Simulation summary

r²SCAN+D3(BJ)-ATM run on H3OBr, neutral O vacancy in a sheet, 35-atom cell (remark: doubtful) finished: VBM depth below vacuum = 7.63 eV
HSE06+D3(BJ) run on RaGa2Br6 in R3, sheet, 4 layers (remark: doubtful) finished: VBM depth below vacuum = 7.36 eV
BEEF-vdW run on Ca2Ti3O8 (110) surface in C2/m, 5.2 Å film finished: VBM depth below vacuum = 6.92 eV
hybrid DFT (HSE06) run on InAl2N3 (010) surface in Cc, 9.7 Å film finished: VBM depth below vacuum = 5.82 eV
HISS run on BaV2F6 in P-31m, (11-20) surface, 11.0 Å film (remark: not the ground state) finished: VBM depth below vacuum = 5.32 eV
hybrid DFT (HSE06) run on Hg4ZnSe4Te (010) surface in Imm2, 8.7 Å film finished: VBM depth below vacuum = 5.54 eV
DFT (r2SCAN) run on YSeF (11-20) surface in P63/mmc, 3.9 Å film finished: VBM depth below vacuum = 6.76 eV
hybrid DFT (HSE06) run on MgF2 in Pbcn, (010) surface, 8.3 Å film finished: VBM depth below vacuum = 10.19 eV
SG4 run on Cs2SrSn2Se4 (010) surface in C2/m, 8.5 Å film (remark: doubtful: the cells may differ in a second way, such as a distortion that only some of them made, so their differences needn't come from the stated change) finished: VBM depth below vacuum = 4.08 eV
DFT-PBEsol run on MgZn3SSe3 (11-20) surface in P3m1, 7.9 Å film finished: VBM depth below vacuum = 6.01 eV
DFT-PBEsol run on BeCd2ZnS4 (11-20) surface in R3m, 9.6 Å film finished: VBM depth below vacuum = 5.99 eV
DFT-PBEsol run on Cd2SeTe (110) surface in Pmn21, 8.0 Å film finished: VBM depth below vacuum = 5.44 eV
hybrid DFT (HSE06) run on Pb4S3Se (010) surface in P21/m, 4.2 Å film finished: VBM depth below vacuum = 5.23 eV
HISS run on Sc2Zn2O5 (10-10) surface in P-3m1, 8.3 Å film finished: VBM depth below vacuum = 7.40 eV
DFT-PBEsol run on MgCdZnSe3 (10-10) surface in P63mc, 10.8 Å film finished: VBM depth below vacuum = 5.71 eV
HSE06+D3 run on Mo2S2SeTe in Cm, sheet, 2 layers (remark: doubtful) finished: VBM depth below vacuum = 6.04 eV
DFT (r2SCAN) run on Ra2Sn (111) surface in Fm-3m, 9.8 Å film finished: VBM depth below vacuum = 2.12 eV
DFT (r2SCAN) run on KCuS (001) surface in Pnma, 6.2 Å film finished: VBM depth below vacuum = 3.27 eV
DFT-PBEsol run on SrCa2O3 (10-10) surface in P-3m1, 9.0 Å film finished: VBM depth below vacuum = 2.94 eV
HISS+SOC run on Hf2Sn2PtSe10 in Cm, sheet, 2 layers finished: VBM depth below vacuum = 6.35 eV
DFT (LDA) run on Pb3Sn2SeTe4 (001) surface in I4/mmm, 15.8 Å film finished: VBM depth below vacuum = 4.28 eV
hybrid DFT (HSE06) run on ZnHfN2 (11-20) surface in P3m1, 6.5 Å film finished: VBM depth below vacuum = 4.94 eV
SG4 run on ScGaN2 in Cm, (010) surface, 5.1 Å film finished: VBM depth below vacuum = 4.24 eV
DFT (r2SCAN) run on ZnTiO3 (001) surface in P-1, 10.0 Å film finished: VBM depth below vacuum = 7.63 eV